According to HSE06+D3(BJ), CdVO3 (P-1) has a calculated band gap E_g of 0.87 eV.